We ran HSE03 on KBiHf₂O₆ (No. 123) and found that its calculated smallest direct gap is 3.941 eV.

We ran LAK on Ta2W3Mo (Cmm2) (remark: doubtful: it includes the strain energy of another functional's geometry) and found that its formation energy from the elements is 0.02 eV atom⁻¹.

We ran PET-MAD-S 1.6 (machine-learned potential) on YScGa₂N₄ (No. 166) and found that its bulk modulus B_0 is 203 GPa.

When CsMnTlO₃ (No. 63) is calculated with r2SCAN, the net spin moment is 0.00 μB per atom.